DFT results

Within rVV10, PNO$_2$H$_6$ in C2/m is found to have a density of states within about 0.2 eV of the Fermi level of 0.526 states/eV per atom. Within OFR2, NiAuBi$_2$ in P-3m1 is found to have a density of states within about 0.2 eV of the Fermi level of 0.486 states/eV per atom. Within PBEsol, NiAlPSe in R3m is found to have a density of states within about 0.2 eV of the Fermi level of 0.784 states/eV per atom, a mean Fermi velocity of 4.021 10⁵ m/s, a shear modulus (Hill average) of 16.91 GPa, a Young's modulus (Hill average) of 47.69 GPa, an elastic constant C11 of 138.5 GPa and an elastic constant C12 of 75.64 GPa. Sn$_2$GeSi$_2$ in R-3m was studied in LDA, where its density of states within about 0.2 eV of the Fermi level equals 0.102 states/eV per atom. Within PBEsol, Zr$_2$RhHg in P4/mmm is found to have a density of states within about 0.2 eV of the Fermi level of 1.363 states/eV per atom and a mean Fermi velocity of 2.648 10⁵ m/s. SrRuNi in Imma was studied in PBEsol, where its density of states within about 0.2 eV of the Fermi level equals 1.024 states/eV per atom, its shear modulus (Hill average) equals 45.77 GPa, its Young's modulus (Hill average) equals 120.7 GPa, its Poisson's ratio (Hill average) equals 0.319, its longitudinal speed of sound in a polycrystal equals 4.673 km/s and its transverse speed of sound in a polycrystal equals 2.412 km/s. Sn$_4$Te$_3$Se in C2 was studied in LAK, where its density of states within about 0.2 eV of the Fermi level equals 0.222 states/eV per atom. Within LDA (VWN), Pt2NiGa in P4/mmm (+6.75% shear strain between [001] and [100]) is found to have a density of states within about 0.2 eV of the Fermi level of 0.930 states/eV per atom, a mean Fermi velocity of 2.731 10⁵ m/s and a largest spin moment on one atom of 0.000 μB. Within vdW-DF2, W2Mo4RuAg in Pmmm is found to have a density of states within about 0.2 eV of the Fermi level of 1.101 states/eV per atom. Within LDA, YRhIn$_2$ in Cmcm (remark: doubtful) is found to have a density of states within about 0.2 eV of the Fermi level of 0.543 states/eV per atom. Hf$_2$TaNbGe$_2$ in Immm was studied in LDA, where its density of states within about 0.2 eV of the Fermi level equals 0.467 states/eV per atom. zirconium trialuminide in Pm-3m (at 12 GPa) was studied in LDA, where its density of states within about 0.2 eV of the Fermi level equals 0.403 states/eV per atom and its mean Fermi velocity equals 7.859 10⁵ m/s.